DFT results

Rb4GeO4 (P2_1/c, #14) | r²SCAN | computed band gap 3.25 eV
Zr3Be2C4 (R-3m) | r²SCAN | computed band gap 0.00 eV
RaSnCl6 (radium tin chloride) (R-3, #148) | HSE | computed band gap 4.02 eV
SrSmAl8 (C2/m) | r²SCAN (remark: 4f levels left out) | computed band gap 0.00 eV
TbBi2O4Br (P4/mmm, #123) | GGA-PBE (remark: 4f levels left out) | computed band gap 1.38 eV
vanadium(II) oxide (P6_3/mmc, #194) | HSE | computed band gap 3.35 eV
Th3PaO8 (thorium protactinium oxide) (Cmmm, #65) | r²SCANh | computed band gap 1.73 eV
Ta2OsB2 (tantalum osmium boride) (P4/mnc, #128) | GGA-PBE | computed band gap 0.00 eV
KNa2NbO4 (I-42m) | HSE | computed band gap 5.85 eV
Mg2ZnN2 (magnesium zinc nitride) (I4/mmm, #139) | HSE06 with spin-orbit coupling | computed band gap 1.33 eV
BaZnAsH (P4/nmm) | HSE | computed band gap 0.94 eV
LiThAsTe (R3m, #160) | HSE | computed band gap 1.61 eV
europium(II) carbodiimide (R-3m, #166) | GGA-PBE | computed band gap 0.00 eV
VCoAsTe (P3m1, #156) | r²SCAN | computed band gap 0.00 eV
Mg3SbBr3 (Pm-3m, #221) | DD-RSH-CAM with spin-orbit coupling | computed band gap 2.12 eV
Cu3BS3 (Cc, #9) | r²SCAN | computed band gap 1.64 eV
Re3Te2S2Cl (P-1, #2) | HSE | computed band gap 1.38 eV
Si2O3(OH)2 (C2, #5), start: r²SCAN | GW (G0W0@r²SCAN) | computed band gap 9.61 eV
Rb2PtI5 (rubidium platinum iodide) (P4/mmm, #123) | HSE | computed band gap 0.93 eV
Cs5GdS4 (P-42c) | GGA-PBE | computed band gap 2.03 eV
cubic tripotassium hexafluoroaluminate | DD-r²SCANH | computed band gap 12.87 eV
(C2H3N)2(Br2) (C2/m, #12) | DD-RSH-CAM with spin-orbit coupling | computed band gap 6.15 eV
RaAc2S4 (radium actinium sulfide) (Pnma, #62) | HSE | computed band gap 3.08 eV
Sc4Hf3O12 (scandium hafnium oxide) (P-1, #2) | r²SCAN | computed band gap 4.75 eV